## La7Rh3 [P63mc], r2SCAN structure
HSE06 + Boltzmann transport with a constant mean free path results
remark: not checked against measurements
three-axis-averaged transverse orbital Δρ/ρ(0) at Bℓ = 100 T nm (ℓ the mean free path): 6.6 %
three-axis-averaged transverse orbital Δρ/ρ(0) at Bℓ = 1000 T nm (ℓ the mean free path): 130 %
longitudinal orbital MR (three-axis average, field × mean free path = 100 T nm): 2.4 %
longitudinal orbital MR (three-axis average, field × mean free path = 1000 T nm): 32 %

## interstitial H in amorphous In-Ga-Zn oxide (In:Ga:Zn = 1:2:1), 171-atom sample no. 6, Fermi level at the conduction band minimum, against ½H2
DD-PBE0 results
remark: a learned potential made the glass; not checked against measurements
lowest defect formation energy over all sites, charge state +1: -0.35 eV
minimum E_form over sites (q = -1, non-hydride structures omitted at q = -1): 0.28 eV